Compound, Space group, System, Method, Remark, Result
RhAl, Pm-3m, "free-standing 0.42 nm thick (110) film, 2 atomic layers", r2SCAN meta-GGA, this method missed its lab check on elements' work functions, electron work function 4.83 eV
pseudomorphic Mo on Pd(100), -, 2 monolayers, r2SCAN+rVV10, the slab's magnetism may be an artefact, "work function, φ 4.61 eV; nearest-neighbor distance from the first layer to substrate Pd 2.67 Å; QTAIM (Bader) charge per atom of the first layer 0.47 e; abs(μ_spin) per atom (Hirshfeld, top layer) 0.00 μB; surface-layer d-band centre with respect to the Fermi level -0.16 eV"
one Cr atom on free-standing pristine monolayer 1H-TaS2, -, "where it lands, in a periodic sheet of 48 atoms", rev-vdW-DF2, -, φ on the metal-atom side 5.60 eV
an adlayer of atomic O on Si-terminated Mo3Si(110), -, 1.35 nm² cell, rev-vdW-DF2, the surface itself rearranges, "surface work function at 11.8 adsorbates/nm² 5.89 eV; adsorbate Bader charge, averaged over the adlayer, at 11.8 adsorbates/nm² -1.38 e; surface work function at 14.8 adsorbates/nm² 6.33 eV; adsorbate Bader charge, averaged over the adlayer, at 14.8 adsorbates/nm² -1.36 e; surface work function at 16.3 adsorbates/nm² 6.20 eV; adsorbate Bader charge, averaged over the adlayer, at 16.3 adsorbates/nm² -1.36 e"
NH₃/W(110), -, 1.14 nm² surface supercell, rev-vdW-DF2, at best metastable in rev-vdW-DF2; the program warned about an electronic state, "surface work function at 8.8 adsorbates/nm² 2.43 eV; adsorbate Bader charge, averaged over the adlayer, at 8.8 adsorbates/nm² -0.12 e"
"Cl-adsorbed Cu(110) (θ = 11.2 Cl/nm², initially adsorbate-free surface)", -, surface unit cell of 0.72 nm², r2SCAN+rVV10, "a rebuilt layer, which a real surface needn't reach; this method missed its lab check on level shifts", E_vac − E_F 6.08 eV; ΔΦ relative to the unmodified surface 1.54 eV
clean RuAl(110) surface after uptake of 12.0 F atoms/nm², -, surface unit cell of 1.00 nm², rev-vdW-DF2//r2SCAN+rVV10, "a rebuilt layer, which a real surface needn't reach; r2SCAN+rVV10 missed its lab check on level shifts; r2SCAN+rVV10's magnetism here may be an artefact", E_vac − E_F 5.29 eV; ΔΦ relative to the unmodified surface 0.36 eV
Rh, "Fm3̄m, #225", "freestanding 1.71 nm thick membrane with (100) surface orientation, made, 9 ML thick", PBEsol on rescaled r2SCAN geometries, this method missed its lab check on elements' work functions, electron work function 5.21 eV
Al3 Sc1, "Pm3̄m, #221", "freestanding 0.72 nm thick membrane with (110) surface orientation, made, thickness 5 atomic layers, two Al-terminated surfaces, plus an ordered top-side O adlayer, areal density 4.2 at./nm²", RPBE on rescaled r2SCAN geometries, this method missed its lab check on elements' work functions, work function Φ averaged over both faces 3.93 eV
Co1 Si1, "P2₁3, #198", "freestanding [100]-oriented nanowire, 0.65 nm in diameter,, 14-atom Co₇Si₇ repeat unit", r2SCAN meta-GGA, "this method missed its lab check on elements' work functions; partly reconstructed from the ideal cut; magnetic here, unlike the bulk, perhaps spuriously", electron work function 4.66 eV
pseudomorphic Pd/Hf(0001), -, θ = 1 ML, r2SCAN+rVV10, the slab's magnetism may be an artefact, "work function, φ 4.08 eV; nearest-neighbor distance from the first layer to substrate Hf 2.69 Å; abs(μ_spin) per atom (Hirshfeld, top layer) 0.00 μB; surface-layer d-band centre with respect to the Fermi level -2.57 eV"
adlayer of atomic Si on Si-terminated tetragonal WSi2(112), -, 1.24 nm² surface supercell, rev-vdW-DF2, -, "surface work function at 12.1 adsorbates/nm² 5.06 eV; adsorbate Bader charge, averaged over the adlayer, at 12.1 adsorbates/nm² 0.04 e"
"H-adsorbed Ir(100) (θ = 0.9 H/nm², initially adsorbate-free surface)", -, surface unit cell of 1.18 nm², rev-vdW-DF2//r2SCAN+rVV10, r2SCAN+rVV10 missed its lab check on level shifts, E_vac − E_F 5.80 eV; ΔΦ relative to the unmodified surface -0.01 eV
N(CH₃)₂ overlayer on NiSi(111) with both Ni and Si exposed, -, 1.16 nm² surface supercell, rev-vdW-DF2, "the surface itself rearranges; a forced packing, past saturation", "surface work function at 6.0 adsorbates/nm² 3.18 eV; adsorbate Bader charge, averaged over the adlayer, at 6.0 adsorbates/nm² -0.74 e; surface work function at 6.9 adsorbates/nm² 2.90 eV; adsorbate Bader charge, averaged over the adlayer, at 6.9 adsorbates/nm² -0.77 e"
overlayer of OH on Si-terminated C49-TiSi₂(021) (a < c < b setting), -, 1.36 nm² surface supercell, rev-vdW-DF2, the surface itself rearranges, "surface work function at 9.6 adsorbates/nm² 3.42 eV; adsorbate Bader charge, averaged over the adlayer, at 9.6 adsorbates/nm² -0.81 e; surface work function at 11.1 adsorbates/nm² 3.35 eV; adsorbate Bader charge, averaged over the adlayer, at 11.1 adsorbates/nm² -0.81 e; surface work function at 17.7 adsorbates/nm² 3.29 eV; adsorbate Bader charge, averaged over the adlayer, at 17.7 adsorbates/nm² -0.81 e"
Al1 Pt1, "P2₁3, #198", "freestanding 0.56 nm thick membrane with (111) surface orientation, made, thickness: 8 atomic layers, surfaces: nonequivalent, top termination: Pt, cut 0.87 Å above the next Al layer", r2SCAN meta-GGA, this method missed its lab check on elements' work functions, work function Φ averaged over both faces 4.76 eV
pseudomorphic Pt on Au(100), -, 2 monolayers, r2SCAN+rVV10, -, "work function, φ 5.80 eV; nearest-neighbor distance from the first layer to substrate Au 2.84 Å; QTAIM (Bader) charge per atom of the first layer 0.03 e; abs(μ_spin) per atom (Hirshfeld, top layer) 0.44 μB; surface-layer d-band centre with respect to the Fermi level -2.16 eV"
Mo1 P1, "P6̄m2, #187", "freestanding [0001]-oriented nanowire, 1.56 nm in diameter,, 42-atom Mo₂₁P₂₁ repeat unit", RPBE on rescaled r2SCAN geometries, this method missed its lab check on elements' work functions, electron work function 4.40 eV
pseudomorphic Al on bare c-TaN(100), -, θ = 1 ML, r2SCAN+rVV10, "depends on the slab's thickness, as the crystal is unstable; a soft, vacancy-free slab, unlike the real crystal; the slab's layers can slide, which moves energies by 0.2 eV", "work function, φ 3.97 eV; nearest-neighbor distance from the first layer to substrate N 2.04 Å; QTAIM (Bader) charge per atom of the first layer 0.56 e; abs(μ_spin) per atom (Hirshfeld, top layer) 0.00 μB"
SiH/Mo(111), -, 1.2 nm² surface supercell, rev-vdW-DF2, lies above a mixture of thinner and denser layers in rev-vdW-DF2, "surface work function at 3.3 adsorbates/nm² 4.74 eV; adsorbate Bader charge, averaged over the adlayer, at 3.3 adsorbates/nm² -0.51 e"
Al, "Fm3̄m, #225", "freestanding [111]-oriented nanowire, 2.1 nm in diameter,, 151 atoms/cell", PBEsol on rescaled r2SCAN geometries, this method missed its lab check on elements' work functions, electron work function 4.12 eV
pseudomorphic Ta on Pd(110), -, 2 monolayers, r2SCAN+rVV10, the program warned about an electronic state; the slab's magnetism may be an artefact, "work function, φ 4.27 eV; nearest-neighbor distance from the first layer to substrate Pd 2.73 Å; QTAIM (Bader) charge per atom of the first layer 0.70 e; abs(μ_spin) per atom (Hirshfeld, top layer) 0.40 μB; surface-layer d-band centre with respect to the Fermi level 0.99 eV"
an adlayer of OH on Sc/Si-terminated ScSi(010) (axes c < a < b), -, 1.16 nm² cell, rev-vdW-DF2, "the surface itself rearranges; may be far too high, as forms that rebuild the surface were set aside", "surface work function at 14.6 adsorbates/nm² 3.41 eV; adsorbate Bader charge, averaged over the adlayer, at 14.6 adsorbates/nm² -0.71 e; surface work function at 15.5 adsorbates/nm² 2.93 eV; adsorbate Bader charge, averaged over the adlayer, at 15.5 adsorbates/nm² -0.74 e"
Al1 Ir1, "Pm3̄m, #221", "freestanding [111]-oriented nanowire, 0.57 nm in diameter,, 10-atom Al₅Ir₅ repeat unit", RPBE on rescaled r2SCAN geometries, this method missed its lab check on elements' work functions; counted from a Fermi level inside its gap, electron work function 4.62 eV
pseudomorphic V/Ni(110), -, θ = 1 ML, r2SCAN+rVV10, -, "work function, φ 4.08 eV; nearest-neighbor distance from the first layer to substrate Ni 2.42 Å; QTAIM (Bader) charge per atom of the first layer 0.69 e; abs(μ_spin) per atom (Hirshfeld, top layer) 1.44 μB; surface-layer d-band centre with respect to the Fermi level 0.22 eV"
adsorbed layer of CO on Si-terminated NbSi₂(101̄2), -, 1.53 nm² surface supercell, rev-vdW-DF2, -, "surface work function at 5.9 adsorbates/nm² 5.38 eV; adsorbate Bader charge, averaged over the adlayer, at 5.9 adsorbates/nm² -1.03 e; surface work function at 6.5 adsorbates/nm² 5.31 eV; adsorbate Bader charge, averaged over the adlayer, at 6.5 adsorbates/nm² -0.97 e; surface work function at 7.8 adsorbates/nm² 5.27 eV; adsorbate Bader charge, averaged over the adlayer, at 7.8 adsorbates/nm² -0.89 e"
an adlayer of atomic Cl on Ru(0001), -, 1.02 nm² cell, rev-vdW-DF2, -, "surface work function at 5.9 adsorbates/nm² 5.26 eV; adsorbate Bader charge, averaged over the adlayer, at 5.9 adsorbates/nm² -0.43 e; surface work function at 6.9 adsorbates/nm² 5.51 eV; adsorbate Bader charge, averaged over the adlayer, at 6.9 adsorbates/nm² -0.43 e; surface work function at 7.9 adsorbates/nm² 5.50 eV; adsorbate Bader charge, averaged over the adlayer, at 7.9 adsorbates/nm² -0.42 e"
"Cl-adsorbed Ag(111) (θ = 6.9 Cl/nm², initially adsorbate-free surface)", -, surface unit cell of 0.86 nm², RPBE//r2SCAN+rVV10, r2SCAN+rVV10 missed its lab check on level shifts, E_vac − E_F 6.21 eV; ΔΦ relative to the unmodified surface 1.95 eV
Co1 Si2, "Fm3̄m, #225", "freestanding 1.77 nm thick membrane with (100) surface orientation, made, 13 atomic layers, symmetric Si termination", PBEsol on rescaled r2SCAN geometries, this method missed its lab check on elements' work functions, electron work function 4.79 eV
CH₃O/Pt(111), -, 1.29 nm² surface supercell, rev-vdW-DF2, -, "surface work function at 6.2 adsorbates/nm² 4.70 eV; adsorbate Bader charge, averaged over the adlayer, at 6.2 adsorbates/nm² -0.33 e; surface work function at 7.8 adsorbates/nm² 4.61 eV; adsorbate Bader charge, averaged over the adlayer, at 7.8 adsorbates/nm² -0.35 e; surface work function at 8.6 adsorbates/nm² 4.59 eV; adsorbate Bader charge, averaged over the adlayer, at 8.6 adsorbates/nm² -0.32 e"
pseudomorphic Zn on Cu(110), -, 2 monolayers, r2SCAN+rVV10, -, "work function, φ 4.57 eV; nearest-neighbor distance from the first layer to substrate Cu 2.57 Å; QTAIM (Bader) charge per atom of the first layer 0.06 e; abs(μ_spin) per atom (Hirshfeld, top layer) 0.00 μB"
adsorbed layer of CH on Al-terminated Al₃Ta(110), -, 1.4 nm² surface supercell, rev-vdW-DF2, -, "surface work function at 0.7 adsorbates/nm² 4.07 eV; adsorbate Bader charge, averaged over the adlayer, at 0.7 adsorbates/nm² -1.83 e; surface work function at 2.2 adsorbates/nm² 4.12 eV; adsorbate Bader charge, averaged over the adlayer, at 2.2 adsorbates/nm² -1.83 e; surface work function at 4.3 adsorbates/nm² 4.02 eV; surface work function at 6.5 adsorbates/nm² 3.96 eV"